Task: estimate the r2SCAN meta-GGA result for blue gold (In₂Au).
Answer: rms vibrational amplitude of gold along a single axis at T = 0 K 0.037 Å and rms vibrational amplitude of indium along a single axis at T = 0 K 0.042 Å

Q: What does r2SCAN meta-GGA give for silver scandium oxide (AgScO₂) (P6₃/mmc)?
A: The rms vibrational amplitude of silver along a single axis at T = 0 K is 0.044 Å, the rms vibrational amplitude of scandium along a single axis at T = 0 K is 0.042 Å and the rms vibrational amplitude of oxygen along a single axis at T = 0 K is 0.053 Å.

Task: estimate the r2SCAN+rVV10 result for BaSrMnS3 (Pnma).
Answer: rms vibrational amplitude of barium along a single axis at T = 0 K 0.039 Å, rms vibrational amplitude of strontium along a single axis at T = 0 K 0.044 Å, rms vibrational amplitude of manganese along a single axis at T = 0 K 0.047 Å and rms vibrational amplitude of sulfur along a single axis at T = 0 K 0.054 Å

Task: estimate the r2SCAN+rVV10 result for MnPS₄ (C2/m).
Answer: rms vibrational amplitude of manganese along a single axis at T = 0 K 0.040 Å, rms vibrational amplitude of phosphorus along a single axis at T = 0 K 0.049 Å and rms vibrational amplitude of sulfur along a single axis at T = 0 K 0.048 Å

Q: What does r2SCAN+rVV10 give for potassium indium phosphide (K₃InP₂) (Ibam)?
A: The rms vibrational amplitude of potassium along a single axis at T = 0 K is 0.070 Å, the rms vibrational amplitude of indium along a single axis at T = 0 K is 0.042 Å and the rms vibrational amplitude of phosphorus along a single axis at T = 0 K is 0.058 Å.

Q: What does r2SCAN meta-GGA give for GaCuTeS (Cc)?
A: The rms vibrational amplitude of copper along a single axis at T = 0 K is 0.052 Å, the rms vibrational amplitude of gallium along a single axis at T = 0 K is 0.044 Å, the rms vibrational amplitude of tellurium along a single axis at T = 0 K is 0.037 Å and the rms vibrational amplitude of sulfur along a single axis at T = 0 K is 0.050 Å.

Task: estimate the r2SCAN meta-GGA result for strontium yttrium zirconium oxide (Sr₂YZrO₆) (P2₁/c).
Answer: rms vibrational amplitude of strontium along a single axis at T = 0 K 0.044 Å, rms vibrational amplitude of yttrium along a single axis at T = 0 K 0.037 Å, rms vibrational amplitude of zirconium along a single axis at T = 0 K 0.040 Å and rms vibrational amplitude of oxygen along a single axis at T = 0 K 0.065 Å

Q: What does r2SCAN meta-GGA give for GeSi₂S₆ (C2/c)?
A: The rms vibrational amplitude of germanium along a single axis at T = 0 K is 0.043 Å, the rms vibrational amplitude of silicon along a single axis at T = 0 K is 0.049 Å and the rms vibrational amplitude of sulfur along a single axis at T = 0 K is 0.058 Å.

Task: estimate the r2SCAN meta-GGA result for calcium tin oxide (CaSn₂O₅) (Cmcm).
Answer: rms vibrational amplitude of calcium along a single axis at T = 0 K 0.044 Å, rms vibrational amplitude of tin along a single axis at T = 0 K 0.031 Å and rms vibrational amplitude of oxygen along a single axis at T = 0 K 0.058 Å

Q: What does r2SCAN+rVV10 give for cesium yttrium mercury selenide (CsYHgSe₃) (Cmcm)?
A: The rms vibrational amplitude of cesium along a single axis at T = 0 K is 0.050 Å, the rms vibrational amplitude of yttrium along a single axis at T = 0 K is 0.043 Å, the rms vibrational amplitude of mercury along a single axis at T = 0 K is 0.042 Å and the rms vibrational amplitude of selenium along a single axis at T = 0 K is 0.045 Å.

Q: What does r2SCAN meta-GGA give for MgCO₃ (P321)?
A: The rms vibrational amplitude of magnesium along a single axis at T = 0 K is 0.052 Å, the rms vibrational amplitude of carbon along a single axis at T = 0 K is 0.049 Å and the rms vibrational amplitude of oxygen along a single axis at T = 0 K is 0.056 Å.

Task: estimate the r2SCAN meta-GGA result for Mn₂CaSr₃O₅S₂ (I4̄m2).
Answer: rms vibrational amplitude of strontium along a single axis at T = 0 K 0.041 Å, rms vibrational amplitude of calcium along a single axis at T = 0 K 0.053 Å, rms vibrational amplitude of manganese along a single axis at T = 0 K 0.036 Å, rms vibrational amplitude of oxygen along a single axis at T = 0 K 0.059 Å and rms vibrational amplitude of sulfur along a single axis at T = 0 K 0.056 Å

Q: What does r2SCAN+rVV10 give for rubidium cobalt selenide (Rb₂CoSe₂) (Ibam)?
A: The rms vibrational amplitude of rubidium along a single axis at T = 0 K is 0.055 Å, the rms vibrational amplitude of cobalt along a single axis at T = 0 K is 0.049 Å and the rms vibrational amplitude of selenium along a single axis at T = 0 K is 0.049 Å.

Task: estimate the r2SCAN meta-GGA result for γ-AlNaO₂.
Answer: rms vibrational amplitude of sodium along a single axis at T = 0 K 0.067 Å, rms vibrational amplitude of aluminum along a single axis at T = 0 K 0.044 Å and rms vibrational amplitude of oxygen along a single axis at T = 0 K 0.059 Å

Task: estimate the r2SCAN meta-GGA result for magnesium indium aluminum oxide (MgInAlO₄) (P4₁22).
Answer: rms vibrational amplitude of magnesium along a single axis at T = 0 K 0.048 Å, rms vibrational amplitude of indium along a single axis at T = 0 K 0.032 Å, rms vibrational amplitude of aluminum along a single axis at T = 0 K 0.043 Å and rms vibrational amplitude of oxygen along a single axis at T = 0 K 0.051 Å

Task: estimate the r2SCAN+U result for Ni₂MgTeO₆ (P2₁/c).
Answer: rms vibrational amplitude of magnesium along a single axis at T = 0 K 0.062 Å, rms vibrational amplitude of nickel along a single axis at T = 0 K 0.041 Å, rms vibrational amplitude of tellurium along a single axis at T = 0 K 0.027 Å and rms vibrational amplitude of oxygen along a single axis at T = 0 K 0.053 Å

Q: What does r2SCAN meta-GGA give for zirconium palladium gallium antimonide (Zr₂Pd₂GaSb) (I4̄2d)?
A: The rms vibrational amplitude of zirconium along a single axis at T = 0 K is 0.035 Å, the rms vibrational amplitude of palladium along a single axis at T = 0 K is 0.035 Å, the rms vibrational amplitude of gallium along a single axis at T = 0 K is 0.041 Å and the rms vibrational amplitude of antimony along a single axis at T = 0 K is 0.033 Å.

Q: What does r2SCAN meta-GGA give for Ga₄BaSb₂O₁₂ (I4/m)?
A: The rms vibrational amplitude of barium along a single axis at T = 0 K is 0.042 Å, the rms vibrational amplitude of gallium along a single axis at T = 0 K is 0.035 Å, the rms vibrational amplitude of antimony along a single axis at T = 0 K is 0.028 Å and the rms vibrational amplitude of oxygen along a single axis at T = 0 K is 0.052 Å.

Q: What does r2SCAN meta-GGA give for Cs2TiF6 (P-3m1)?
A: The rms vibrational amplitude of cesium along a single axis at T = 0 K is 0.048 Å, the rms vibrational amplitude of titanium along a single axis at T = 0 K is 0.046 Å and the rms vibrational amplitude of fluorine along a single axis at T = 0 K is 0.074 Å.

Task: estimate the r2SCAN meta-GGA result for fergusonite LuNbO4 (C2/c).
Answer: rms vibrational amplitude of lutetium along a single axis at T = 0 K 0.030 Å, rms vibrational amplitude of niobium along a single axis at T = 0 K 0.032 Å and rms vibrational amplitude of oxygen along a single axis at T = 0 K 0.055 Å

Task: estimate the r2SCAN+rVV10 result for Cs2UO2Se2 (C2/m).
Answer: rms vibrational amplitude of cesium along a single axis at T = 0 K 0.047 Å, rms vibrational amplitude of uranium along a single axis at T = 0 K 0.032 Å, rms vibrational amplitude of oxygen along a single axis at T = 0 K 0.066 Å and rms vibrational amplitude of selenium along a single axis at T = 0 K 0.048 Å

Q: What does r2SCAN meta-GGA give for aragonite-type PbCO₃?
A: The rms vibrational amplitude of lead along a single axis at T = 0 K is 0.038 Å, the rms vibrational amplitude of carbon along a single axis at T = 0 K is 0.056 Å and the rms vibrational amplitude of oxygen along a single axis at T = 0 K is 0.071 Å.

Task: estimate the r2SCAN meta-GGA result for calcite-type ZnCO₃.
Answer: rms vibrational amplitude of zinc along a single axis at T = 0 K 0.042 Å, rms vibrational amplitude of carbon along a single axis at T = 0 K 0.049 Å and rms vibrational amplitude of oxygen along a single axis at T = 0 K 0.056 Å

Task: estimate the r2SCAN+U result for V₃O₅F (Pmn2₁).
Answer: rms vibrational amplitude of vanadium along a single axis at T = 0 K 0.038 Å, rms vibrational amplitude of oxygen along a single axis at T = 0 K 0.054 Å and rms vibrational amplitude of fluorine along a single axis at T = 0 K 0.057 Å

Task: estimate the r2SCAN+rVV10 result for intermetallic Rb₂TlBi (P2₁/m).
Answer: rms vibrational amplitude of rubidium along a single axis at T = 0 K 0.059 Å, rms vibrational amplitude of thallium along a single axis at T = 0 K 0.046 Å and rms vibrational amplitude of bismuth along a single axis at T = 0 K 0.044 Å

Q: What does r2SCAN+rVV10 give for magnesium gallium aluminum selenide (MgGaAlSe₄) (I4̄)?
A: The rms vibrational amplitude of magnesium along a single axis at T = 0 K is 0.061 Å, the rms vibrational amplitude of gallium along a single axis at T = 0 K is 0.044 Å, the rms vibrational amplitude of aluminum along a single axis at T = 0 K is 0.053 Å and the rms vibrational amplitude of selenium along a single axis at T = 0 K is 0.045 Å.

Q: What does r2SCAN meta-GGA give for Y2ZnTiO6 (R3)?
A: The rms vibrational amplitude of yttrium along a single axis at T = 0 K is 0.037 Å, the rms vibrational amplitude of zinc along a single axis at T = 0 K is 0.042 Å, the rms vibrational amplitude of titanium along a single axis at T = 0 K is 0.038 Å and the rms vibrational amplitude of oxygen along a single axis at T = 0 K is 0.056 Å.

Q: What does r2SCAN meta-GGA give for KMnP (P4/nmm)?
A: The rms vibrational amplitude of potassium along a single axis at T = 0 K is 0.061 Å, the rms vibrational amplitude of manganese along a single axis at T = 0 K is 0.047 Å and the rms vibrational amplitude of phosphorus along a single axis at T = 0 K is 0.052 Å.

Task: estimate the r2SCAN meta-GGA result for intermetallic Rb₁₀SrSn₁₂ (I4̄3m).
Answer: rms vibrational amplitude of rubidium along a single axis at T = 0 K 0.061 Å, rms vibrational amplitude of strontium along a single axis at T = 0 K 0.043 Å and rms vibrational amplitude of tin along a single axis at T = 0 K 0.046 Å

Task: estimate the r2SCAN meta-GGA result for NaBa2AgO4 (P4/mmm).
Answer: rms vibrational amplitude of sodium along a single axis at T = 0 K 0.063 Å, rms vibrational amplitude of silver along a single axis at T = 0 K 0.034 Å, rms vibrational amplitude of barium along a single axis at T = 0 K 0.037 Å and rms vibrational amplitude of oxygen along a single axis at T = 0 K 0.062 Å

Task: estimate the r2SCAN meta-GGA result for zirconium cobalt silicide (ZrCo₂Si₂) (I4/mmm).
Answer: rms vibrational amplitude of zirconium along a single axis at T = 0 K 0.036 Å, rms vibrational amplitude of cobalt along a single axis at T = 0 K 0.036 Å and rms vibrational amplitude of silicon along a single axis at T = 0 K 0.043 Å

Q: What does r2SCAN+rVV10 give for ordered BaAs₀.₅P₀.₅ (Cm)?
A: The rms vibrational amplitude of barium along a single axis at T = 0 K is 0.041 Å, the rms vibrational amplitude of arsenic along a single axis at T = 0 K is 0.047 Å and the rms vibrational amplitude of phosphorus along a single axis at T = 0 K is 0.058 Å.